Simulation summary

Crystal & Symmetry & Case & Functional & Remark & Substitution energy [eV] \\
\hline
CuSn3O4 & P4mm & Li substituting for Cu, 1 in 4 & PET-OMat-S (machine-learned potential) & doubtful: it includes the strain energy of another functional's geometry & -2.5 \\
Mo2SeTe3 & P3m1 & Br substituting for Se, 1 in 4 & r²SCAN+D3(BJ)-ATM & - & 0.8 \\
orthorhombic ordered Hf₀.₅Ti₀.₅Si & Pmc2₁ & Mn_Ti center, sublattice concentration 1/8 & r²SCAN+rVV10 & doubtful: it includes the strain energy of another functional's geometry & 1.8 \\
tetragonal CaMgF₄ & I4₁md & Al_Ca center, sublattice concentration 1/4 & MACE-MPA-0 (machine-learned potential) & - & 2.6 \\
orthorhombic ordered Cd₀.₅Zn₀.₅S₀.₅Se₀.₅ & Pmm2 & N_S center, sublattice concentration 1/8 & PBE & doubtful & 3.4 \\
orthorhombic ordered Ga₀.₂₅Al₀.₇₅P₀.₇₅As₀.₂₅ & Pmm2 & Sn_Ga center, sublattice concentration 1/4 & PET-MAD-S 1.6 (machine-learned potential) & - & 1.1 \\
cubic ordered Ba₀.₅Sr₀.₅CrO₃ & Fm-3m & Ta_Cr center, sublattice concentration 1/8 & PBEsol & - & -4.2 \\
hexagonal ordered Ta₀.₅Nb₀.₅C & P-6m2 & W_Nb center, sublattice concentration 1/8 & optB88-vdW & doubtful: it includes the strain energy of another functional's geometry & 1.2 \\